First-principles data

In$_2$Se$_3$ (space group P$\bar{3}$m1) / the RPA on a reaction (on r²SCAN's orbitals) / energy to give off solid Se by the RPA 0.59 eV per Se atom
Ag2CdSiTe2Se2 (space group C2) / the RPA on a reaction (on r²SCAN's orbitals) / energy to give off solid Se by the RPA 0.56 eV per Se atom
AlGeSe (space group P$\bar{3}$m1), reaction: release_Se / the RPA on a reaction (on r²SCAN's orbitals) / energy to give off solid Se by the RPA 1.97 eV per Se atom
InSbSe (space group Pm) / the RPA on a reaction (on r²SCAN's orbitals) / energy to give off solid Se by the RPA 0.82 eV per Se atom